First-principles data

- Tl₂MnSnCl₆ (R-3): r2SCAN meta-GGA (remark: not the ground state) cell parameter a 7.511 Å, unit-cell edge length c 17.52 Å
- Mn₁₄FeCo (P4/mmm): GGA-PBEsol (remark: doubtful) cell parameter a 4.942 Å, unit-cell edge length c 6.882 Å
- Pb₄SSe₂Te (R3m), point defect Na(Pb) (next to 3 Se and 3 Te), 1 in 16: r2SCAN meta-GGA cell parameter a 4.363 Å, unit-cell edge length c 43.03 Å, ⟨d_NN⟩ (dopant site, 6-fold coordination) 3.119 Å, relative variation of the volume per atom -1.430 %
- NaSbS₂, film with its surfaces parallel to the (001) planes, about 11 Å thick: GGA-PBEsol cell parameter a 5.700 Å, b 5.700 Å, avg. NN distance r_NN 2.554 Å, thickness t measured between outermost atomic centres 8.754 Å
- CsNaTlBi (R3m): r2SCAN meta-GGA cell parameter a 5.313 Å, unit-cell edge length c 20.69 Å
- 1T-VS₂ (P-3m1), point defect Mo(V), 1 in 9: r2SCAN+D3(BJ) cell parameter a 3.218 Å, unit-cell edge length c 5.769 Å, ⟨d_NN⟩ (dopant site, 6-fold coordination) 2.428 Å, relative variation of the volume per atom -0.551 %
- BaCu6As2 (P4/mmm), Ge substituting for As, 12.5% Ge: r2SCAN meta-GGA cell parameter a 4.159 Å, unit-cell edge length c 8.809 Å, ⟨d_NN⟩ (dopant site, 5-fold coordination) 2.439 Å, relative variation of the volume per atom 0.063 %
- NpFe₂Si₂ (I4/mmm): GGA-PBEsol cell parameter a 3.907 Å, unit-cell edge length c 9.282 Å; vs experiment: a = 3.87 Å (ThCr2Si2 type)